Computed values

Formula	Symmetry	System	Method	Remark	Result
CaCdLaAg intermetallic	P4mm, tetragonal	-	DFT-PBEsol	-	DOS near EF (about ±0.2 eV) 0.781 states/eV per atom; mean magnitude of the group velocity on the Fermi surface 3.676 10⁵ m/s; shear modulus (VRH average) 19.62 GPa; polycrystalline Young's modulus (Hill) 51.19 GPa; C11 54.98 GPa; C12 33.55 GPa
titanium tungsten tantalum silicide (TiW2TaSi4)	Pmm2, orthorhombic	-	vdW-DF2	doubtful	DOS near EF (about ±0.2 eV) 0.557 states/eV per atom
Nb7Au intermetallic	P4/mmm, tetragonal	external pressure of 16 GPa	DFT-r2SCAN	-	DOS near EF (about ±0.2 eV) 0.801 states/eV per atom
Pt2Se3Te	P3m1	-	rev-vdW-DF2	-	DOS near EF (about ±0.2 eV) 0.309 states/eV per atom
magnesium hafnium arsenide (MgHf3As4)	Pm-3m, cubic	-	DFT-r2SCAN	-	DOS near EF (about ±0.2 eV) 0.298 states/eV per atom
MgZr2Sn intermetallic	P4/mmm, tetragonal	-	DFT-PBEsol	-	DOS near EF (about ±0.2 eV) 0.793 states/eV per atom; mean magnitude of the group velocity on the Fermi surface 4.129 10⁵ m/s; shear modulus (VRH average) 47.61 GPa; polycrystalline Young's modulus (Hill) 122.1 GPa; C11 128.9 GPa; C12 76.16 GPa
TiTaCr4	F-43m	-	DFT-r2SCAN	-	DOS near EF (about ±0.2 eV) 0.559 states/eV per atom
Ti2CuAl3 intermetallic	R-3m, rhombohedral	(11-20) plane strained biaxially by +0.75%	DFT-r2SCAN	-	DOS near EF (about ±0.2 eV) 0.453 states/eV per atom; spin polarization near the Fermi level -40.45 %; maximum spin magnetic moment on a single atom 0.817 μB; E_strain 1.520 meV/atom; average in-plane normal stress (+ tensile, − compressive) 2.143 GPa